Computed values

* Rh-Co-Zn compound Rh9Co2Zn in P4/mmm, #123, neutral oxygen in an interstitial position (O(i)), simulation box of 48 atoms: r²SCAN+rVV10 (remark: doubtful) total spin magnetic moment of the cell 32.16 μB